Calculated properties

- single Pt-for-Mo substitution 0.6 Å under the terminating Si plane of Mo$_3$Si(110): r²SCAN+rVV10 on rescaled rev-vdW-DF2 geometries (remark: the same calculation in rev-vdW-DF2 missed its lab check on pure metals) reaction energy ΔE for host + Pt(s) → Pt-substituted host + Mo(s) -0.27 eV, segregation energy relative to the equivalent site 4.1 Å below the surface (negative if this site is favored) -1.43 eV
- N in place of one Rh atom 3.7 Å below the Rh(100) surface, N relaxes off the site: r²SCAN+rVV10 on rescaled rev-vdW-DF2 geometries (remark: the same calculation in rev-vdW-DF2 missed its lab check on pure metals) substitutional impurity formation energy (μ_N set by gaseous NH$_3$ minus 3/2 H$_2$, μ_Rh by bulk solid Rh) 3.78 eV